{"formula": "iron monosilicide", "sg": "P6_3/mmc", "case": "started as wurtzite", "xc": "CHGNet 0.3.0 (machine-learned potential)", "relative energy vs. the P213 polymorph [meV per atom]": 713.6}
{"formula": "nickel monosilicide", "sg": "F-43m", "xc": "PBEsol", "remark": "doubtful: it includes the strain energy of another functional's geometry", "relative energy vs. the P213 polymorph [meV per atom]": 756.2}